[DFT-PBEsol] Mg2Ni3W [P4/mmm]: bulk modulus = 135 GPa